Simulation summary

When the band of the antisymmetric deformation of CH3 bonded to Hf (mixed with the bend of CH bonded to two C and Hf; 2 modes per cell) at the reacting site after the step O-H* + Hf(MeCp)2Me(OMe) → O-Hf(MeCp)Me(OMe)* + MeCpH on α-cristobalite SiO2(101) with 4.9 single silanols per nm² (1.6 nm² cell) is calculated with rev-vdW-DF2 (remark: such values missed their lab check in r2SCAN+rVV10; the product may have lower forms), the harmonic wavenumber (intensity-weighted mean) is 1377 cm-1.